Calculated properties

HSE06 gives F on C's site next to a vacancy of C in 4H-SiC (P63mc) (4H polytype, charge +2, spin 1/2, on the quasi-cubic site of C and the quasi-cubic site of C, about C1 symmetry, nucleus: F with 2 Si at 1.88 to 1.90 Å, part of the defect, 3.73 Å from the atom with the most spin) a net spin on the atom (in its Voronoi cell) of -0.004 electrons. PBEsol on HSE06 geometries gives an interstitial Au atom (Au_i) in alpha-quartz silicon(IV) oxide (charge 0, spin 1/2, about C1 symmetry, nucleus: Au with 4 O at 2.33 to 2.65 Å and 1 Si at 2.42 Å, part of the defect and with the most spin) (remark: this charge is never the stable one) a net spin on the atom (in its Voronoi cell) of 0.405 electrons. PBEsol on HSE06 geometries gives an interstitial C atom (C_i) in diamond cubic elemental silicon (charge +1, spin 1/2, about C2v symmetry, nucleus: Si with 4 Si at 2.35 to 2.36 Å, 7.02 Å from the atom with the most spin, mean of 4 alike) (remark: another electronic state than HSE06's) a net spin on the atom (in its Voronoi cell) of 0.008 electrons. DD-PBE0 on HSE06 geometries predicts that In incorporated on the Hf sublattice (InHf) in monoclinic hafnium(IV) oxide (P21/c, No. 14) (charge +1, spin 1, about C1 symmetry, nucleus: Hf with 7 O at 2.07 to 2.19 Å, 3.7 Å from the atom with the most spin) (remark: a lower, rearranged state exists) has a net spin on the atom (in its Voronoi cell) of -0.017 electrons.